Q: What does vdW-DF-cx give for the (1 0 0) surface of monoclinic AlCuCo in P21/m (15.4 Å film)?
A: The E_vac − EF is 4.49 eV.

Q: What does TASK give for rhombohedral Bi2S2Se in R-3m (remark: doubtful)?
A: The reciprocal of the direction-averaged inverse hole effective mass is 1.453 m_0.